| compound | symmetry | functional | relative energy E_rel (reference: C2/c structure) [meV per atom] |
|---|---|---|---|
| silicon dioxide | No. 141 | SevenNet-0 (machine-learned potential) | 256.2 |